Computed values

Task: estimate the PBEsol result for CuAu-ordered Ga2SbAs (P-4m2) (+1.6% biaxial strain in the (100) plane) (remark: without LO-TO splitting).
Answer: highest optical phonon frequency at Γ 238 cm-1

Q: What does PET-MAD-S 1.6 (machine-learned potential) give for NaCsGeF₆ (F4̄3m) (remark: without LO-TO splitting)?
A: The highest optical phonon frequency at Γ is 582 cm-1.

Task: estimate the HSE06@PBE result for a two-dimensional structure of Pt₃SeS₅ (+1.5% in-plane biaxial strain).
Answer: calculated band-gap energy 2.38 eV

Q: What does r2SCAN give for A15 Mo3Al (Pm-3n) (+1.2% biaxial strain in the (001) plane)?
A: The near-Fermi-level density of states (DOS, window half-width ≈ 0.2 eV) is 0.445 states/eV per atom, the strain energy per atom is 6.514 meV atom⁻¹ and the mean in-plane stress σ_∥ (positive = tensile) is 5.802 GPa.

Q: What does PBEsol give for matlockite (PbFCl) (P4/nmm) (-2.25% biaxial strain in the (001) plane)?
A: The out-of-plane strain ε_⊥ for the (001) orientation is 3.070 %.

Task: estimate the PBEsol result for In4Ga2As3Sb3 (Amm2) (+6.75% shear strain between [100] and [010]).
Answer: near-Fermi-level density of states (DOS, window half-width ≈ 0.4 eV) 0.333 states/eV per atom, strain energy per atom 11.18 meV atom⁻¹ and shear stress 2.194 GPa

Task: estimate the PBE result for InGaAs2 (P3m1).
Answer: heat of formation -0.26 eV atom⁻¹

Task: estimate the PET-MAD-S 1.6 (machine-learned potential) result for YAl₂GaN₄ (Cmmm) (remark: without LO-TO splitting).
Answer: highest optical phonon frequency at Γ 770 cm-1

Task: estimate the PBEsol result for beta-CoAl.
Answer: near-Fermi-level density of states (DOS, window half-width ≈ 0.2 eV) 0.449 states/eV per atom and mean carrier speed at the Fermi energy 3.089 10⁵ m/s

Task: estimate the LDA result for tetragonal rutile VO₂ (-2.4% equibiaxial strain in (110)).
Answer: magnetic moment per atom 0.28 μB per atom

Task: estimate the HSE06@PBE result for TlRbAu₂O₄ (Amm2).
Answer: calculated lowest direct bandgap 3.079 eV

Task: estimate the r2SCAN result for Ga₃AlAs₃Sb (Cm).
Answer: heat of formation -0.41 eV atom⁻¹

Task: estimate the LDA result for Mg3Zn5O8 (Pm) (-2% uniaxial strain along [001]).
Answer: cell parameter a 7.609 angstrom, b 3.247 angstrom, unit-cell edge length c 7.404 angstrom, density 4.808 g/cm³, mean nearest-neighbour distance 1.945 angstrom and shortest O nearest-neighbour distance 1.937 angstrom

Q: What does vdW-DF give for Sc3GaO6 (R3) (+1.5% biaxial strain in the (11-20) plane) (remark: doubtful)?
A: The harmonic mean of the directional hole effective masses is 1.462 m_e.

Task: estimate the PBEsol result for Sr₂FeTaO₆ (P4/mmm).
Answer: heat of formation -2.69 eV atom⁻¹

Task: estimate the PBE result for LaCrAl₄ (Pmma).
Answer: max. atomic spin moment m_s 2.140 μ_B

Task: estimate the r2SCAN result for InBPSb (R3m).
Answer: lowest zone-centre optic mode frequency (negative when imaginary) 68.66 cm-1

Task: estimate the MACE-MPA-0 (machine-learned potential) result for LaYO3 (P3m1) (+2% uniaxial strain along [0001], other dimensions held).
Answer: strain energy per atom 2.622 meV atom⁻¹ and σ_uniaxial (tensile > 0) 2.744 GPa

Q: What does PBEsol give for CdInAlO₄ (R3m) (uniaxial [112̄0] strain of +2%, laterally clamped)?
A: The calculated band-gap energy is 0.95 eV.

Task: estimate the PBE result for CdZn3O4 (I-42m) (remark: doubtful: it includes the strain energy of another functional's geometry).
Answer: heat of formation -1.29 eV atom⁻¹

Experimentally, unstrained MgO (cubic, Fm-3m) has a Young's modulus of 300 GPa (polycrystal, 293 K). Experimentally, unstrained MgO (periclase, Fm-3m) has a shear modulus of 130.8 GPa (single crystal, 298 K, Hill average from single-crystal moduli).
Q: What does LDA give for MgO (P4₂/mnm) (keeping the ZnO lattice)?
A: The G_VRH is 36.76 GPa, the Young's modulus E in the Hill approximation is 100.5 GPa, the elastic modulus C11 is 137.1 GPa, the elastic modulus C12 is 112.1 GPa and the elastic modulus C13 is 110.1 GPa.

Task: estimate the PET-OMat-S (machine-learned potential) result for BiCuCoSn (P3m1).
Answer: bulk modulus K 81 GPa

Task: estimate the SevenNet-l3i5+D3(BJ) (machine-learned potential) result for ordered Mg₀.₈Zn₀.₂O (Immm).
Answer: lowest zone-centre optic mode frequency (negative when imaginary) 139.7 cm-1

When In0.5Al0.5N (alloy, wurtzite, P63mc) is measured, the optical gap is 2.56 eV (film, sputtered on sapphire, degenerate n-type 10^20-10^21 cm-3, Burstein-Moss shifted).
Q: What does PW91 give for ordered In₀.₅Al₀.₅N (P3m1) (external pressure of 1.5 GPa)?
A: The calculated lowest direct bandgap is 0.939 eV.